First-principles data

We ran PBEsol on the (100) surface of Ni2TlS2 (space group I4/mmm) (7.4 Å film) and found that its surface energy σ is 0.52 J/m².
We ran PET-MAD-S 1.6 (machine-learned potential) on the (010) surface of Sc2InAlN4 (space group C2/m) (4.8 Å film) and found that its surface energy σ is 2.69 J/m².
When the ordered In0.5Ga0.5Sb(11-20) surface (space group P3m1) (9.1 Å thick) is calculated with PBEsol+D3 (remark: doubtful: it includes the strain energy of another functional's geometry), the surface energy σ is 0.54 J/m².
When the zincblende CdS(110) surface (space group F-43m) (6.2 Å thick) is calculated with PBE+D3 (remark: doubtful: it includes the strain energy of another functional's geometry), the surface energy σ is 0.59 J/m².
We ran PBEsol on the bcc Ta(001) surface (8.2 Å thick) and found that its surface energy σ is 2.78 J/m². As measured, Ta (Im-3m) has a mean surface energy of 2.5 J/m² (at the melting point).
When the ThCr2Si2-type YIr2Si2(100) surface (10.0 Å thick) is calculated with PET-OMat-S (machine-learned potential), the surface energy σ is 1.98 J/m².
When the GeO2(001) surface (space group I41/amd) (9.1 Å thick) is calculated with PBE+D3, the surface energy σ is 1.96 J/m².
We ran PET-MAD-S 1.6 (machine-learned potential) on the ordered Ta0.5Nb0.5N(100) surface (space group Imm2) (5.9 Å thick) and found that its surface energy σ is 3.34 J/m².
We ran PET-MAD-S 1.6 (machine-learned potential) on the ordered Cd0.5Hg0.5Se(110) surface (space group Pmn21) (11.4 Å thick) and found that its surface energy σ is 0.25 J/m².
When the (100) surface of Mn2Fe2Co (space group C2/m) (11.5 Å film) is calculated with r2SCAN (remark: doubtful: it includes the strain energy of another functional's geometry), the surface energy σ is 1.94 J/m².
We ran PBE on the ordered Mg0.5Zn0.5O(100) surface (space group Ama2) (4.9 Å thick) and found that its surface energy σ is 1.30 J/m².
We ran PBEsol on the hcp Ru(10-10) surface (4.7 Å thick) and found that its surface energy σ is 3.24 J/m².
We ran PBEsol on the half-Heusler ZrCoBi(110) surface (10.9 Å thick) and found that its surface energy σ is 1.68 J/m².
We ran PBE on the MnCoCuAl(110) surface (space group P4mm) (8.3 Å thick) (remark: not the ground state) and found that its surface energy σ is 1.60 J/m².
When the (110) surface of Mo (space group Im-3m) (4.4 Å film) is calculated with LDA, the surface energy σ is 3.12 J/m². When Mo (Im-3m) is measured, the mean surface energy is 2.6 J/m².
We ran PET-MAD-S 1.6 (machine-learned potential) on the GaAl5N6(10-10) surface (space group P31m) (4.7 Å thick) and found that its surface energy σ is 2.54 J/m².
We ran PW91 on the In2NAs(11-20) surface (space group R3m) (7.7 Å thick) and found that its surface energy σ is 0.33 J/m².
We ran PBE+D3 on the Li3Sb(11-20) surface (space group P63/mmc) (4.6 Å thick) (remark: doubtful: it includes the strain energy of another functional's geometry) and found that its surface energy σ is 0.69 J/m².
When the YSc2N3(010) surface (space group C2/m) (9.9 Å thick) is calculated with PET-OMat-S (machine-learned potential), the surface energy σ is 2.04 J/m².
We ran r2SCAN+rVV10 on the (101) surface of L10 NiFe (space group P4/mmm) (10.3 Å film) (remark: doubtful: it includes the strain energy of another functional's geometry) and found that its surface energy σ is 2.66 J/m².
When the orthorhombic LiInSe2(010) surface (8.4 Å thick) is calculated with PBEsol+D3(BJ) (remark: doubtful: it includes the strain energy of another functional's geometry), the surface energy σ is 0.60 J/m².
We ran LDA on the Cd2SnO4(010) surface (space group Pbam) (14.9 Å thick) and found that its surface energy σ is 1.34 J/m².
When the (100) surface of GaAl5 (space group C2/m) (12.0 Å film) is calculated with PBE (remark: doubtful: it includes the strain energy of another functional's geometry), the surface energy σ is 0.95 J/m².
We ran PBEsol on the MgAl4(010) surface (space group P-1) (9.4 Å thick) and found that its surface energy σ is 1.01 J/m².
We ran r2SCAN on the NbW(010) surface (space group Cmmm) (11.2 Å thick) (remark: doubtful: it includes the strain energy of another functional's geometry) and found that its surface energy σ is 2.74 J/m².
We ran PBE on the TiW(001) surface (space group P21/m) (15.4 Å thick) (remark: doubtful: it includes the strain energy of another functional's geometry) and found that its surface energy σ is 2.52 J/m².
When the Heusler VMn2Al(110) surface (8.1 Å thick) is calculated with PBE (remark: doubtful: it includes the strain energy of another functional's geometry), the surface energy σ is 2.52 J/m².
We ran r2SCAN on the (100) surface of CaNiZnP2 (space group I-4m2) (5.8 Å film) and found that its surface energy σ is 0.97 J/m².
When the CuPt-ordered Ga0.5Al0.5As(11-20) surface (space group R3m) (16.0 Å thick) is calculated with r2SCAN (remark: doubtful: it includes the strain energy of another functional's geometry), the surface energy σ is 0.80 J/m².
We ran WC on the In2GaNAs2(100) surface (space group Imm2) (7.8 Å thick) (remark: doubtful: it includes the strain energy of another functional's geometry) and found that its surface energy σ is 0.41 J/m².
When the KLaTi2O6(100) surface (space group I-42m) (10.9 Å thick) is calculated with MACE-MPA-0 (machine-learned potential), the surface energy σ is 0.71 J/m².
We ran LDA on the (101) surface of CuO (space group P42/mmc) (10.3 Å film) (remark: doubtful: it includes the strain energy of another functional's geometry) and found that its surface energy σ is 0.94 J/m².